Simulation summary

Compound & Symmetry & System & Theory & Result \\
\hline
VKN$_2$ & No. 227 & - & DD-r2SCANH & calculated band gap E$_g$ 1.01 eV \\
strontium fluorosilicate (SrSiF$_6$) & No. 148 & - & PBEsol & electron effective mass 0.61 m_e \\
SnCuAs & No. 166 & - & r2SCAN+rVV10 & formation energy per atom 0.06 eV per atom \\
Cd$_2$Zn$_2$SeTe$_3$ & No. 38 & - & BLYP & calculated band gap E$_g$ 0.40 eV \\
CrOCl & - & sheet, +1% uniaxial strain in its plane, at right angles to a shortest lattice vector & LAK & largest on-site spin moment 2.912 μ_B \\
RbIF & I4/mmm & on the lattice of CsIF & r2SCAN & modulus of rigidity (Hill average) 4.20 GPa; E$_{Hill}$ 11.05 GPa; stiffness matrix element C11 17.73 GPa; stiffness matrix element C12 -0.88 GPa; stiffness matrix element C13 6.99 GPa \\
VAu & P4/mmm & -3% uniaxial strain along [001] & PBEsol+DMFT & maximum long-time d-shell magnetic moment in the paramagnetic phase 1.347 μ_B; maximum equal-time d-shell moment 2.349 μ_B; ratio of the quasiparticle effective mass to the band mass 2.369 \\
Mg3Hg2STe4 & R3m & - & PBEsol & formation energy per atom -0.60 eV per atom \\
Hg$_4$Ba$_2$Si$_3$GeO$_{14}$ & No. 6 & - & PBEsol & formation energy per atom -1.92 eV per atom \\
MnTl$_2$F$_4$ & No. 139 & - & PBEsol+U & magnetization M 0.71 μB per atom \\
delafossite ScAgO$_2$ & - & - & B3LYP & stiffness matrix element C33 328.1 GPa; stiffness matrix element C44 16.38 GPa; Poisson's ratio from the Hill-averaged bulk and shear moduli 0.344 \\
Y2ScIrIn3Sn2 & Amm2 & - & r2SCAN+D3(BJ) & cell volume per atom 23.1 A^3/atom \\